First-principles data

| formula | symmetry | theory | remark | enthalpy of mixing ΔH_mix from the C2/m end members SnO2 and VO2 [meV/atom] |
|---|---|---|---|---|
| monoclinic VSn2O6 | C2/m | LDA+U | doubtful: it includes the strain energy of another functional's geometry | 8.203 |
| V2SnO6 | Cm | HSE06 | doubtful: the cell and its end members may not have kept one structure | 9.233 |